PbSnSTe (R3m, no. 160)
functional: DFT-PBE
E_f: -0.4 eV per atom